DFT results

Within r2SCAN+rVV10, the reaction O-AlMe2* + OH → O-AlMe(OH)* + Me (ligand's substitution by a radical; following O-H* + AlMe3 → O-AlMe2* + CH4; the grafted Al is bonded to one O and one OH of the surface) on (101) face of α-cristobalite (SiO2) bearing 4.9 single silanols (≡Si–OH) per square nanometre (1.63 nm² cell) (remark: not checked against measurements; an electron probably moves on adsorption; the surface has already gained unpaired spins) is found to have an energy change on reactant adsorption (adsorbed minus separated) of -2.29 eV.